DFT results

Calculations on an N atom (in H4NSi; bonded to 2 H and Si; accepting an H bond from O) of the adsorbed product of the step O-SiH2(NEt2)* + NH3 → O-SiH2(NH2)* + HNEt2 (earlier: SiH2(NEt2)2 binds at O-H and loses NEt2 as HNEt2) on silanol-terminated SiO$_2$ (α-cristobalite, (101) face) with 4.9 single ≡Si–OH sites per nm² (adsorbed at an areal density of 0.61/nm²) with r2SCAN ΔSCF on r2SCAN+rVV10 geometries (remark: not checked against measurements; the product may have lower forms) yield a nitrogen 1s core-electron binding energy shift (ΔCEBE) from N bonded to 3 H in gaseous NH$_3$ of -0.63 eV, a N 1s CLS in the initial-state approximation, relative to N bonded to 3 H in an isolated NH$_3$ molecule of 1.09 eV and a final-state contribution to the N 1s core-level shift relative to N bonded to 3 H in gas-phase NH$_3$ of -1.72 eV. With HSE06 ΔSCF on r2SCAN geometries, we obtain for a vacancy on the oxygen sublattice in sinoite (disilicon dinitride oxide) (charge 0, atom: N with 3 Si at 1.73 to 1.76 Å, 2.5 Å from the defect) (remark: such values missed their lab check) a N 1s core-level shift relative to the perfect crystal of -0.04 eV. Calculations on an N atom (bonded to 2 C and Hf, and to Hf of the surface; N-C 1.47 to 1.48 Å, N-Hf 2.30 Å, N-surface Hf 2.45 Å) of intact adsorbed Hf(NMe2)4 on fluorinated monoclinic HfO2(-111), with 18.3 F per nm² (coverage 0.76 per nm²) with r2SCAN ΔSCF on r2SCAN+rVV10 geometries (remark: not checked against measurements; the surface is metastable, as it has a lower form; a bond of the surface opens) yield a N 1s CLS vs. the N site with one Hf and 2 C as bonded neighbours in gas-phase TDMAHf of 1.90 eV, an initial-state contribution to the N 1s core-level shift relative to N bonded to 2 C and Hf in gas-phase Hf(NMe2)4 of 3.09 eV and a final-state relaxation part of the N 1s chemical shift relative to N bonded to 2 C and one Hf in an isolated Hf(NMe2)4 molecule of -1.19 eV. With r2SCAN ΔSCF, we obtain for a gallium substitutional on aluminum neighboring a vacancy on the nitrogen sublattice in 2H-aluminum nitride (charge -1, atom: N with 3 Al at 1.86 to 1.87 Å and 1 Ga at 2.04 Å, 2.0 Å from the defect) (remark: such values missed their lab check) a N 1s core-level shift relative to the perfect crystal of -0.86 eV, a N 1s initial-state CLS vs. defect-free bulk of -0.51 eV and a screening contribution to the N 1s binding-energy shift with respect to the pristine crystal of -0.35 eV. With RPBE ΔSCF on r2SCAN+rVV10 geometries, we obtain for an N atom (bonded to 3 C, and to Ru of the surface; one of 2 alike) of intact adsorbed 1,3-dimethylimidazol-2-ylidene on Ru(0001)-(2×2) with 0.25 ML of O in hcp sites (adsorbed at an areal density of 0.99/nm²) (remark: not checked against measurements; a bond of the surface opens) a core-level N 1s binding-energy shift (relative to N bonded to 3 C in gaseous IMe, after adding the adsorbate-free surface's work function) of -0.19 eV. Calculations on an N atom (bonded to 2 Si at 1.64 to 1.65 Å with an angle of 151°; 3.8 Å from the defect's centre; 1.7 Å into the amorphous Si3N4 from the interface at the N face (000-1) of Al0.25Ga0.75N) at an N vacancy (charge -1; 1.4 Å into the amorphous Si3N4 from the interface at the N face (000-1) of Al0.25Ga0.75N) in a stack of Si$_3$N$_4$/Al$_{0.25}$Ga$_{0.75}$N structure with polar interfaces with PBEsol ΔSCF on HSE06 geometries (remark: atoms' shifts narrowly missed their lab check; one small model of the interface) yield a N 1s core-level shift relative to the same atom in the defect-free structure of -2.33 eV, an initial-state part of the defect-induced N 1s BE shift (same atom, with vs. without the defect) of -2.30 eV and a final-state term of ΔE$_B$(N 1s) relative to the same atom in the defect-free model of -0.03 eV. With PBEsol ΔSCF on r2SCAN+rVV10 geometries, we obtain for an N atom (bonded to H and 2 C, and to Al of the surface) of intact adsorbed HNMe2 on clean (0001) face of Al$_2$O$_3$ in the alpha phase (adsorbed at an areal density of 0.73/nm²) (remark: not checked against measurements) a core-level N 1s binding-energy shift (relative to N bonded to H and 2 C in gaseous HNMe2) of 1.44 eV. With HSE06 ΔSCF on r2SCAN+rVV10 geometries, we obtain for an N atom (bonded to 2 C and Sn; one of 3 alike) of intact adsorbed Sn(NMe2)4 on amorphous Si$_3$N$_4$ with areal densities of 4.3 × 10¹⁴ NH$_2$/cm² and 4.3 × 10¹⁴ NH/cm² (adsorbed at an areal density of 0.86/nm²) (remark: not checked against measurements; one small patch, and a learned potential made the glass; the surface is metastable, as it has a lower form; partly dissociated, with a bond stretched by over 18%; a bond of the surface opens) a nitrogen 1s binding energy minus that of nitrogen bonded to 2 carbon atoms and one tin atom in gaseous Sn(NMe2)4 of -0.92 eV. Calculations on an N atom (in C2H6N; bonded to 2 C, and to 2 Cu of the surface) of the adsorbed product of the step SiMe3(NMe2) → SiMe3* + NMe2* on bare Cu(111) surface (adsorbed at an areal density of 1.14/nm²) with RPBE ΔSCF on r2SCAN+rVV10 geometries (remark: not checked against measurements; the product may have lower forms) yield a shift in nitrogen 1s binding energy, after adding the work function of the surface without adsorbate, from that of N bonded to 2 C and one Si in N,N-dimethyltrimethylsilylamine vapour of -1.38 eV. With PBEsol ΔSCF on r2SCAN geometries, we obtain for an indium substitutional on gallium in alpha-gallium(III) nitride (charge 0, atom: N with 3 Ga at 1.93 Å and 1 In at 2.11 Å, 2.1 Å from the defect) (remark: such values missed their lab check) a N 1s core-level shift relative to the perfect crystal of -0.16 eV. With HSE06 ΔSCF, we obtain for an N atom (bonded to 1 H at 1.02 Å and 3 Al at 1.92 to 1.93 Å; 1.1 Å into the Al0.25Ga0.75N from the interface at the N face (000-1) of Al0.25Ga0.75N) in a stack of Al$_2$O$_3$ layer on the (0001) surface of Al$_{0.25}$Ga$_{0.75}$N (remark: atoms' shifts narrowly missed their lab check; one small model of the interface; the glass has partly ordered) a N 1s binding energy shift relative to the average inside the Al$_{0.25}$Ga$_{0.75}$N layer of 0.73 eV. With PBEsol ΔSCF on r2SCAN+rVV10 geometries, we obtain for an N atom (bonded to 2 C and Si, and to Ga of the surface) of intact adsorbed SiH3(NMe2) on InGaZnO$_4$ (amorphous, 6.9 surface OH per nm²) (adsorbed at an areal density of 0.86/nm²) (remark: not checked against measurements; one small patch, and a learned potential made the glass; the surface is metastable, as it has a lower form; partly dissociated, with a bond stretched by over 18%) a core-level N 1s binding-energy shift (relative to N bonded to 2 C and Si in gaseous SiH3(NMe2)) of -0.77 eV. Calculations on an N atom (bonded to 2 Si at 1.69 Å with an angle of 131°; 4.8 Å from the defect's centre; 1.6 Å into the amorphous Si3N4 from the interface at the N face (000-1) of GaN) at an N vacancy (charge -1; 5.5 Å into the amorphous Si3N4 from the interface at the Ga face (0001) of GaN) in a stack of Si3N4 on the polar faces of GaN with PBEsol ΔSCF on HSE06 geometries (remark: atoms' shifts narrowly missed their lab check; one small model of the interface; includes a wider rearrangement of the stack; atoms move off their sites; a bond of the stack has broken) yield a N 1s core-level shift relative to the same atom in the defect-free structure of -0.13 eV, an initial-state part of the defect-induced N 1s BE shift (same atom, with vs. without the defect) of -0.13 eV and a final-state term of ΔE$_B$(N 1s) relative to the same atom in the defect-free model of 0.00 eV. Calculations on an N atom (bonded to 2 H and C, and to Mo of the surface) of intact adsorbed aniline on bare Mo(110) surface (adsorbed at an areal density of 0.89/nm²) with PBEsol ΔSCF on r2SCAN+rVV10 geometries (remark: not checked against measurements) yield a core-level N 1s binding-energy shift (relative to N bonded to 2 H and C in gaseous aniline, after adding the adsorbate-free surface's work function) of -0.05 eV. Calculations on an N atom (bonded to 2 C and Si, and to Si of the surface) of intact adsorbed SiH3(NEt2) on clean Si(100)-p(2×2) with buckled dimers (adsorbed at an areal density of 0.85/nm²) with HSE06 ΔSCF on r2SCAN+rVV10 geometries (remark: not checked against measurements; at best metastable, as a reacted form is lower) yield a core-level N 1s binding-energy shift (relative to N bonded to 2 C and Si in gaseous SiH3(NEt2)) of 0.97 eV. Calculations on an N atom (bonded to N and C, and to Rh of the surface) of intact adsorbed benzotriazole on bare Rh(111) surface (adsorbed at an areal density of 1.01/nm²) with RPBE ΔSCF on r2SCAN+rVV10 geometries (remark: not checked against measurements) yield a core-level N 1s binding-energy shift (relative to N bonded to N and C in gaseous benzotriazole, after adding the adsorbate-free surface's work function) of -1.49 eV.